First-principles data

ωB97X-D3(BJ) predicts that the gas-phase reaction Mo(MeCp)(CO)(NO) + SiF(OH)(OSiH3)2 → MoH(OSiF(OSiH3)2)(MeCp)(CO)(NO) (second reactant: a molecular model of a silanol beside a fluoride; surface modeled: silica) (remark: the path may end in a higher isomer of the product) has a separation in the product of the hydrogen and oxygen atoms whose bond was cleaved of 3.51 Å, a H-O Mayer BO (cleaved bond, product) of 0.00, a product Mo-H bond length (bond formed by the reaction) of 1.69 Å, a Mo–H Mayer bond order in the product (new bond) of 0.77, a product Mo-O bond length (bond formed by the reaction) of 2.04 Å and a Mo–O Mayer bond order in the product (new bond) of 0.69.